Simulation summary

oxygen-deficient, yttrium-doped HfO₂ in the polar Pca21 structure (compensating vacancies on 1.56% of O sites, dopants on 6.25% of cation sites and filling adjacent cation layers one by one along the c axis), fully relaxed Hf₃₀Y₂O₆₃ supercell / r²SCAN+rVV10 (remark: not checked against measurements) / tr(ε_∞)/3: 4.68
polar o-HfO₂ with 6.25% of the cations replaced by Ba and 3.12% of the O sites left vacant as compensation, fully relaxed Hf₃₀Ba₂O₆₂ supercell, one special quasi-random structure / DFT (r2SCAN) (remark: not checked against measurements) / tr(ε_∞)/3: 4.65
tetragonal P42/nmc Hf₀.₅Zr₀.₅O₂ with Yb substituting 12.5% of the cation sites and charge-compensating vacancies on 3.12% of the O sites, fully relaxed Hf₁₄Zr₁₄Yb₄O₆₂ supercell, one special quasi-random structure / DFT-PBEsol (remark: not checked against measurements; the tetragonal cell is distorted, and is tetragonal only on average) / tr(ε_∞)/3: 5.23
tetragonal (P42/nmc) ZrO2 with Sc on 6.25% of the cation sites and compensating vacancies on 1.56% of the O sites, clamped to the polar phase's (111) plane at 0% biaxial strain, in its own lowest orientation, one quasi-random Zr30Sc2O63 cell / r²SCAN+rVV10 (remark: not checked against measurements) / tr(ε_∞)/3: 5.06
polar orthorhombic (Pca21) Hf0.5Zr0.5O2 with Al on 6.25% of the cation sites, Gd on 6.25% of the cation sites and compensating vacancies on 3.12% of the O sites, stress-free, one quasi-random Hf14Zr14Al2Gd2O62 cell / DFT (LDA) (remark: not checked against measurements) / tr(ε_∞)/3: 5.16
La-doped monoclinic Hf₀.₅Zr₀.₅O₂ (P21/c) with La on 6.25% of cation sites and charge-compensating vacancies on 1.56% of O sites, fully relaxed Hf₁₅Zr₁₅La₂O₆₃ supercell, one special quasi-random structure / DFT (r2SCAN) (remark: not checked against measurements) / tr(ε_∞)/3: 4.68
polar orthorhombic (Pca21) HfO2 with Ti on 6.25% of the cation sites, stress-free, one quasi-random Hf30Ti2O64 cell / DFT-PBEsol (remark: not checked against measurements) / tr(ε_∞)/3: 5.29
tetragonal Hf₀.₅Zr₀.₅O₂ (P42/nmc) with cation sites 6.25% occupied by Si and O sites 1.56% vacant, uncompensated, fully relaxed Hf₁₅Zr₁₅Si₂O₆₃ supercell, one special quasi-random structure / DFT (r2SCAN) (remark: not checked against measurements; the tetragonal cell is distorted, and is tetragonal only on average; the cell is held, and may deform if free) / tr(ε_∞)/3: 4.97
tetragonal P42/nmc ZrO₂ with Sm substituting 12.5% of the cation sites and charge-compensating vacancies on 3.12% of the O sites, fully relaxed Zr₂₈Sm₄O₆₂ supercell, one special quasi-random structure / hybrid DFT (HSE06) (remark: not checked against measurements; the tetragonal cell is distorted, and is tetragonal only on average; the cell is held, and may deform if free) / tr(ε_∞)/3: 4.61
tetragonal P42/nmc phase of Hf₀.₅Zr₀.₅O₂ with Sc on 6.25% of the cation sublattice, 1.56% of O sites vacant for charge compensation and a further 3.12% vacant without compensation, fully relaxed Hf₁₅Zr₁₅Sc₂O₆₁ supercell, one special quasi-random structure / hybrid DFT (HSE06) (remark: not checked against measurements; the tetragonal cell is distorted, and is tetragonal only on average) / tr(ε_∞)/3: 4.87
Ce-doped t-HfO₂ (P42/nmc, 12.5% Ce on cation sites), on a (111) polar-phase template at +2% epitaxial strain, in its own energetically favored orientation, one Hf₂₈Ce₄O₆₄ quasirandom configuration / DFT (r2SCAN) (remark: not checked against measurements; the tetragonal cell is distorted, and is tetragonal only on average) / tr(ε_∞)/3: 5.00
silicon-doped Hf₀.₅Zr₀.₅O₂, monoclinic P21/c polymorph, 18.8% cation-site doping, fully relaxed Hf₁₃Zr₁₃Si₆O₆₄ supercell, one special quasi-random structure / DFT (LDA) (remark: not checked against measurements) / tr(ε_∞)/3: 4.85
HfO₂:In,Ta (12.5 and 12.5 cat%, respectively) in the monoclinic P21/c phase, fully relaxed Hf₂₄In₄Ta₄O₆₄ supercell, one special quasi-random structure / DFT (r2SCAN) (remark: not checked against measurements) / tr(ε_∞)/3: 4.64
Ce-substituted Pca2₁ Hf₀.₅Zr₀.₅O₂, 3.12% of cation sites, fully relaxed Zr₁₆Hf₁₅CeO₆₄ supercell, one special quasi-random structure / r²SCAN+rVV10 (remark: not checked against measurements) / tr(ε_∞)/3: 4.97
polar o-Hf₀.₅Zr₀.₅O₂ with 12.5% of the cations replaced by Lu and 3.12% of the O sites left vacant as compensation, fully relaxed Hf₁₄Zr₁₄Lu₄O₆₂ supercell, one special quasi-random structure / DFT (LDA) (remark: not checked against measurements) / tr(ε_∞)/3: 5.17
Ge-doped monoclinic ZrO₂ (P21/c) with 12.5% of the cations substituted and the dopants clustered on neighboring sites, fully relaxed Zr₂₈Ge₄O₆₄ supercell / DFT (r2SCAN) (remark: not checked against measurements; the monoclinic phase is strongly distorted) / tr(ε_∞)/3: 4.80